Computed values

[PET-MAD, harmonic, on a structure that the potential relaxed and DFT didn't] TiRhYO5 (Pbam): lowest optical phonon at Γ (negative if imaginary) by a learned potential = 73 cm⁻¹, highest phonon at Γ without the LO shift by a learned potential = 882 cm⁻¹, lowest phonon among the waves that double the cell (negative if imaginary) by a learned potential = 61 cm⁻¹, most imaginary phonon (negative, or 0 if there is none) by a learned potential = 0 cm⁻¹, top of the phonon spectrum by a learned potential = 886 cm⁻¹, mean phonon frequency by a learned potential = 371 cm⁻¹